First-principles data

193Ir Mössbauer spectroscopy of orthorhombic La2Mg4NiIr (Amm2, No. 38) was studied in r2SCAN meta-GGA, where its δ(Ir) relative to metallic Ir equals 1.83 mm/s.

Within r2SCAN meta-GGA, 193Ir Mössbauer spectroscopy of monoclinic NiRhIr2 (C2/m, No. 12) is found to have a δ(Ir) relative to metallic Ir of 0.61 mm/s.

193Ir Mössbauer spectroscopy of monoclinic Sr5IrAu (C2/c, No. 15) was studied in r2SCAN meta-GGA, where its δ(Ir) relative to metallic Ir equals 2.99 mm/s.

Within r2SCAN meta-GGA, 193Ir Mössbauer spectroscopy of tetragonal Mn2IrPt9 (P4/mmm, No. 123) is found to have a δ(Ir) relative to metallic Ir of -0.75 mm/s.